First-principles data

Compound & Space group & Functional & Maximum e$_{33}$ over all directions [C/m²] & Highest longitudinal piezoelectric charge constant d [pC/N] & Largest shear piezoelectric strain coefficient [pC/N] & Hydrostatic d coefficient magnitude [pC/N] & Effective g$_{33}$ along the optimum direction [mV m/N] & Highest thickness coupling coefficient k_t² [%] \\
\hline
monoclinic Sr$_3$CaCu$_2$O$_6$ & No. 8 & r²SCAN and HSE06 & 0.20 & 0.9 & 1.9 & 0.5 & 9.9 & 0.2 \\
hexagonal La$_3$BeCrS$_7$ & No. 173 & r²SCAN and HSE06 & 1.15 & 20.5 & 21.6 & 8.0 & 114 & 9.4 \\
hexagonal Nd$_3$AgSiS$_7$ & No. 173 & r²SCAN & 0.56 & 8.5 & 12.1 & 1.4 & 59.9 & 1.9 \\
NaCuPO4 & P212121 & r²SCAN and HSE06 & 0.06 & 0.9 & 3.8 & 0.0 & 14.6 & 0.0 \\
CaTi(SO4)3 & R3c & r²SCAN & 0.32 & 4.5 & 6.2 & 2.8 & 36.9 & 0.8 \\
orthorhombic Sr$_3$P$_4$ & No. 43 & r²SCAN+rVV10 and r²SCAN & 0.21 & 2.2 & 2.3 & 2.4 & 20.3 & 0.4 \\
rhombohedral CdInSbTe & No. 160 & r²SCAN+rVV10 and r²SCAN & 0.03 & 0.6 & 1.6 & 0.1 & 5.3 & 0.0 \\
HgZnSeS & R3m & r²SCAN+rVV10 and r²SCAN & 0.50 & 9.4 & 16.8 & 0.1 & 69.3 & 1.9 \\
rhombohedral Ba$_6$Mn$_5$O$_{15}$ & No. 155 & r²SCAN+U and HSE06 & 0.25 & 2.7 & 5.4 & 0.0 & 20.1 & 0.3 \\
triclinic TeS & No. 1 & r²SCAN+rVV10 and r²SCAN & 1.46 & 101 & 182 & 31.3 & 359 & 35.6 \\
orthorhombic Hg(OH)F & No. 19 & r²SCAN & 0.02 & 1.0 & 3.8 & 0.0 & 12.8 & 0.0 \\
orthorhombic La$_3$YV$_4$O$_{16}$ & No. 21 & r²SCAN & 0.01 & 0.3 & 1.1 & 0.0 & 2.6 & 0.0 \\
tetragonal AgZn$_2$AlSe$_4$ & No. 121 & r²SCAN & 0.08 & 1.3 & 3.1 & 0.0 & 15.4 & 0.1 \\
MgGa2Te4 & I-42m & r²SCAN+rVV10 and r²SCAN & 0.13 & 2.7 & 4.9 & 0.0 & 28.5 & 0.3 \\
cubic ZnCoAl$_4$O$_8$ & No. 216 & r²SCAN+U and HSE06 & 0.03 & 0.1 & 0.2 & 0.0 & 1.3 & 0.0 \\
monoclinic Bi$_{14}$Mo$_5$O$_{36}$ & No. 5 & r²SCAN & 0.93 & 7.6 & 10.2 & 9.3 & 20.3 & 1.9 \\